* excess Bi atom dissolved in porous OSG (SiCOH) at two methyl groups per three Si, charge +2, mean over cells' lowest sites: r2SCAN (remark: this method missed its lab check; the glass is a bond-switching model) shortest interatomic distance from Bi 2.35 Å